DFT results

Calculations on BaInAlO4 in R3m with MACE-MPA-0 (machine-learned potential) yield a formation enthalpy of -2.26 eV per atom.